[r²SCAN] TiNbO4 (Cm, #8), (1 1 -1) surface, O termination above 2 O and, on the other side, 3 O termination above Nb: mean surface energy = 0.95 J/m², mean tensile surface stress averaged over directions = -0.6 N/m